Compound, Symmetry, Functional, Remark, Electron band mass [m0]
Tl3Ca3SeS2Cl3, #8, rVV10, doubtful, 1.22
Hf2TiGeC4, P3m1, PBEsol, -, 0.49
Ba3SrAu2O4I2, Cm, r²SCAN, doubtful, 0.64
ZnMgSi2P4, #82, AK13, doubtful, 0.45
HfMnCl6, #148, HSE06, -, 1.07
Ga5Sb3Se3, #25, r²SCAN-L, doubtful, 0.09
CaRbCsF4, #107, HLE17, -, 0.57
AlCsTe2, #15, GAM, -, 0.72
GaYN2, #160, MS1, -, 0.18
AuLuO2, #194, mBEEF, -, 0.61
ZnHg2CdS4, #8, HSE06, -, 0.13
Ca2SeH2, #139, r²SCAN, -, 0.50
AlGa4As5, #160, r²SCAN, -, 0.07
Sc2InGa2N5, I4mm, r²SCAN, -, 0.13
Fr3TeS, #174, r²SCAN+rVV10, -, 0.26
RhAgS2, #166, SOGGA, -, 0.27
SnSrSe2, #166, LDA, -, 0.20
Ga4PAs2Sb, #25, r²SCAN, -, 0.06
In3Ga2Tl2P7, R3m, HSE06, -, 0.06
SnGeSTe, #8, r²SCAN, -, 0.18
PtZr2S3Se3, P3m1, HSE06+D3(BJ), -, 0.51
Zn3SiGe2P6, #5, LDA, -, 0.18
Sb2Te2Se, #11, r²SCAN, -, 0.20
InCd2NaSe3S, #8, mTASK, -, 0.26